DFT results

bare Mo(110) versus dried amorphous SiO2, with strained, exposed Si and 1.4 free OH per nm², initial uptake of MoO2Cl2 after the inhibitor aniline (100 Pa; a layer with a one-molecule gap in each cell wherever it stays), precursor at 10 Pa by transition-state theory on optB88-vdW//r²SCAN+rVV10 (no better than guessing on published processes) (remark: r2SCAN+rVV10 missed its lab check on sticking probabilities; first steps on ideal surfaces, not a film's selectivity; one patch of a glass that a learned potential made; the slab has a lower form; this approach missed its lab check on selectivity; uptake on Mo(110) may be too high; uptake on dried SiO2 is rough) → log10 of the uptake rate on Mo(110) over that on dried SiO2 (250 °C) 0.5